Task: estimate the RPBE//r2SCAN+rVV10 result for the reaction Zr* + 4 F* + 3 Hhfac(g) → Zr vacancy + ZrF(hfac)3(g) + 3 HF(g) at a top Zr atom (originally bonded to 6 F; already out on the surface, 6.4 Å from its lattice site) on m-ZrO2(-111) fluorinated to 18.0 F per nm² (in a rebuilt form of the surface, 1.33 nm² cell) (remark: r2SCAN+rVV10 missed its lab check on which materials etch; the surface has many rebuilt forms, and lower ones may exist; the surface is metastable, as it has a lower form).
Answer: overall ΔE per removed atom 1.79 eV

Task: estimate the ωB97M-V//r2SCAN+rVV10 result for the reaction Sn* + 4 F* + 2 CH3COOH(g) → Sn vacancy + SnF2(CH3COO)2(g) + 2 HF(g) at a top Sn atom (originally bonded to 6 F) on (001) SnF4 surface (1.65 nm² cell) (remark: r2SCAN+rVV10 missed its lab check on which materials etch).
Answer: overall ΔE per removed atom 3.62 eV